DFT results

compound; system; theory; remark; result
gas-phase reaction Zn(nPr)2 → Zn(nPr) + nPr; -; a collision-limit estimate on PBE0-D3(BJ); not checked against measurements; "log10 k∞ (s⁻¹), upper bound, 200 °C -9.0; log10 k∞ (s⁻¹), upper bound, 300 °C -3.8; log10 k∞ (s⁻¹), upper bound, 400 °C -0.2"
gas-phase reaction TaF5(OMe2) → TaF5 + Me2O; -; a collision-limit estimate on CCSD(T)//PBE0-D3(BJ); not checked against measurements; "log10 k∞ (s⁻¹), upper bound, 200 °C 5.2; log10 k∞ (s⁻¹), upper bound, 300 °C 7.3; log10 k∞ (s⁻¹), upper bound, 400 °C 8.8"
gas-phase reaction BMe2Br → BMeBr + Me; -; a collision-limit estimate on r²SCAN-D4//PBE0-D3(BJ); not checked against measurements; "log10 k∞ (s⁻¹), upper bound, 200 °C -26.0; log10 k∞ (s⁻¹), upper bound, 300 °C -18.2; log10 k∞ (s⁻¹), upper bound, 400 °C -12.7"
the gas-phase reaction Hf(NMe2)3(OMe) → Hf(NMe2)3 + OMe; -; a collision-limit estimate on r²SCAN-D4//PBE0-D3(BJ); not checked against measurements; "log10 k∞ (s⁻¹), upper bound, 200 °C -34.2; log10 k∞ (s⁻¹), upper bound, 300 °C -25.0; log10 k∞ (s⁻¹), upper bound, 400 °C -18.5"
gas-phase reaction HfCl3(OiPr) → HfCl2(OiPr) + Cl; -; a collision-limit estimate on CCSD(T)//PBE0-D3(BJ); not checked against measurements; "log10 k∞ (s⁻¹), upper bound, 200 °C -39.3; log10 k∞ (s⁻¹), upper bound, 300 °C -29.6; log10 k∞ (s⁻¹), upper bound, 400 °C -22.7"
the gas-phase reaction Cd(NEtMe)2 → Cd(NEtMe) + NEtMe; -; a collision-limit estimate on CCSD(T)//PBE0-D3(BJ); "not checked against measurements; the program warned about an electronic state"; "log10 k∞ (s⁻¹), upper bound, 200 °C -12.0; log10 k∞ (s⁻¹), upper bound, 300 °C -6.3; log10 k∞ (s⁻¹), upper bound, 400 °C -2.3"
gas-phase reaction LaCl2(OEt) → LaCl2 + OEt; -; a collision-limit estimate on PBE0-D3(BJ); not checked against measurements; "log10 k∞ (s⁻¹), upper bound, 200 °C -33.0; log10 k∞ (s⁻¹), upper bound, 300 °C -23.9; log10 k∞ (s⁻¹), upper bound, 400 °C -17.5"
the gas-phase reaction SeCl(OMe) → SeCl + OMe; -; a collision-limit estimate on PBE0-D3(BJ); not checked against measurements; "log10 k∞ (s⁻¹), upper bound, 200 °C -6.2; log10 k∞ (s⁻¹), upper bound, 300 °C -2.1; log10 k∞ (s⁻¹), upper bound, 400 °C 0.8"
gas-phase reaction InF3(NMe3) → InF3 + NMe3; -; a collision-limit estimate on ωB97M-V//PBE0-D3(BJ); not checked against measurements; "log10 k∞ (s⁻¹), upper bound, 200 °C 0.1; log10 k∞ (s⁻¹), upper bound, 300 °C 3.3; log10 k∞ (s⁻¹), upper bound, 400 °C 5.5"
gas-phase reaction AlMe2(iBu) → AlMe2 + iBu; -; a collision-limit estimate on CCSD(T)//PBE0-D3(BJ); not checked against measurements; "log10 k∞ (s⁻¹), upper bound, 200 °C -17.0; log10 k∞ (s⁻¹), upper bound, 300 °C -10.6; log10 k∞ (s⁻¹), upper bound, 400 °C -6.1"
gas-phase reaction AlMe2(CF3) → AlMe2 + CF3; -; a collision-limit estimate on r²SCAN-D4//PBE0-D3(BJ); not checked against measurements; "log10 k∞ (s⁻¹), upper bound, 200 °C -16.8; log10 k∞ (s⁻¹), upper bound, 300 °C -10.7; log10 k∞ (s⁻¹), upper bound, 400 °C -6.5"
gas-phase reaction Sn(tBu)4 → Sn(tBu)3 + tBu; -; a collision-limit estimate on ωB97M(2)//PBE0-D3(BJ); not checked against measurements; "log10 k∞ (s⁻¹), upper bound, 200 °C -5.6; log10 k∞ (s⁻¹), upper bound, 300 °C -0.9; log10 k∞ (s⁻¹), upper bound, 400 °C 2.4"
gas-phase reaction Cu(acac)(C2H4) → Cu(acac) + C2H4; acac: acetylacetonato; a collision-limit estimate on PBE0-D3(BJ); not checked against measurements; "log10 k∞ (s⁻¹), upper bound, 200 °C 0.5; log10 k∞ (s⁻¹), upper bound, 300 °C 3.6; log10 k∞ (s⁻¹), upper bound, 400 °C 5.8"
the gas-phase reaction Pb(NEt2)4 → Pb(NEt2)3 + NEt2; -; a collision-limit estimate on r²SCAN-D4//PBE0-D3(BJ); "not checked against measurements; at the collision or kT/h limit"; "log10 k∞ (s⁻¹), upper bound, 200 °C 13.0; log10 k∞ (s⁻¹), upper bound, 300 °C 13.1; log10 k∞ (s⁻¹), upper bound, 400 °C 13.1"
the gas-phase reaction InMe3(thf) → InMe3 + THF; thf: tetrahydrofuran; a collision-limit estimate on ωB97M-V//PBE0-D3(BJ); not checked against measurements; "log10 k∞ (s⁻¹), upper bound, 200 °C 11.7; log10 k∞ (s⁻¹), upper bound, 300 °C 12.8"
the gas-phase reaction InBr3(NCMe) → InBr3 + MeCN; NCMe: acetonitrile; a collision-limit estimate on ωB97M-V//PBE0-D3(BJ); not checked against measurements; "log10 k∞ (s⁻¹), upper bound, 200 °C 8.1; log10 k∞ (s⁻¹), upper bound, 300 °C 9.7; log10 k∞ (s⁻¹), upper bound, 400 °C 10.8"